rhombohedral CdGeO₆SnZn (R3) by MACE-MPA-0 (machine-learned potential) → E_mix (ref. CdZnSn₂O₆ and CdZnGe₂O₆, both R3) 14.69 meV atom⁻¹